fluorine incorporated in place of oxygen in an amorphous InGaZnO₄ network quenched at 3 kelvin per picosecond, O site with bonds of 1.96 Å to Zn, 2.02 Å to Ga, and 2.19 and 2.26 Å to In before substitution by HISS (remark: a learned potential made the glass; not checked against measurements; one site in one model) => (1-/1+) defect level below the bottom of the conduction band -0.36 eV